crystal	space group	case	theory	result
barium chromium oxide (BaCrO2)	P4/mmm	-2% (001) biaxial strain	GGA-PBE	highest spin magnetic moment among all atomic sites 2.653 Bohr magnetons; energy relative to the unstrained structure 9.361 meV atom⁻¹; average in-plane normal stress (+ tensile, − compressive) -4.181 GPa
NiPtF6	R-3	-1.5% biaxial strain in the (0001) plane	LDA+U	highest spin magnetic moment among all atomic sites 1.710 Bohr magnetons
europium tungsten boride (Eu2WB2)	P42/mnm	-	PBE+U	highest spin magnetic moment among all atomic sites 6.740 Bohr magnetons
MnSe	F-43m	spins alternating (111) planes	GGA-PBE	highest spin magnetic moment among all atomic sites 3.753 Bohr magnetons